First-principles data

When CuAg2Ta (space group P4/mmm, #123) is calculated with LAK, the density of states within about 0.2 eV of the Fermi energy is 0.517 states/eV per atom and the mean carrier speed at the Fermi energy is 5.760 10⁵ m/s.

We ran r2SCAN+SOC on K4Sn4As2BiSb (space group I4mm, #107) and found that its atomic volume is 35.9 Å^3/atom.

When Zn2Cd2MgO5 (space group I-4m2, #119) (+0.8% biaxial strain in the (001) plane) is calculated with r2SCAN meta-GGA, the absorption edge at α = 10 μm⁻¹ is 2.617 eV, the optical reflectance for 589 nm light is 12.95 %, the refractive index at 589 nm is 2.040, the Im(ñ) at 589 nm is 0.363, the refractive index at 193 nm is 1.915 and the Im(ñ) at 193 nm is 0.561.

We ran DFT (PBEsol) on InZn2Nb (space group P4/mmm, #123) and found that its enthalpy of formation is -0.11 eV atom⁻¹.

We ran DFT (PBEsol) on InB3N3P (space group Amm2, #38) (at 4 GPa) and found that its distance from In to its farthest first-shell neighbor is 2.193 Å and its volume change is -9.215 %.

We ran SevenNet-0 (machine-learned potential) on PdInF6 (space group P-1) (+2.4% uniaxial strain along [100], other dimensions held) and found that its strain energy is 0.811 meV atom⁻¹ and its σ (uniaxial, tension positive) is 0.732 GPa.

We ran MN15 on SnCoBr6 (space group R-3, #148) and found that its net spin moment is 0.38 μB per atom.

We ran HSE12 on chalcopyrite MgGeP2 (+2% biaxial strain in the (001) plane) and found that its calculated VBM–CBM gap is 2.15 eV. As measured, unstrained MgGeP2 (sphalerite, F-43m) has a band gap of 2.0 eV.